Calculations on Ag₂CaS₂ (P3̄m1) (under 20 GPa) with HSE03 yield an absorption edge at α = 10 μm⁻¹ of 3.856 eV, a R(589 nm) of 23.21 %, an index of refraction at 589 nm of 2.858, an imaginary part of the refractive index at 589 nm of 0.062, an index of refraction at 193 nm of 2.392 and an imaginary part of the refractive index at 193 nm of 1.738.
Calculations on Al₂Cl₂SSe (Pm) (uniaxially strained by -1.2% along [010]) with GW (G0W0 from HSE06) yield an absorption edge at α = 10 μm⁻¹ of 6.638 eV, a R(589 nm) of 9.707 %, an index of refraction at 589 nm of 1.905, an imaginary part of the refractive index at 589 nm of 0.000, an index of refraction at 193 nm of 2.513 and an imaginary part of the refractive index at 193 nm of 0.059.
Calculations on BiBrPo (P3m1) (uniaxially strained by +1% along [112̄0]) with r2SCAN+rVV10 yield an absorption edge at α = 10 μm⁻¹ of 1.842 eV, a R(589 nm) of 42.45 %, an index of refraction at 589 nm of 4.577, an imaginary part of the refractive index at 589 nm of 0.843, an index of refraction at 193 nm of 0.675 and an imaginary part of the refractive index at 193 nm of 1.303.
Calculations on Ag₂AsF₅O (Imm2) (under biaxial strain of +2% in the (001) plane, other dimensions fixed) with HSE06 hybrid DFT yield an absorption edge at α = 10 μm⁻¹ of 6.904 eV, a R(589 nm) of 3.177 %, an index of refraction at 589 nm of 1.434, an imaginary part of the refractive index at 589 nm of 0.000, an index of refraction at 193 nm of 1.550 and an imaginary part of the refractive index at 193 nm of 0.082.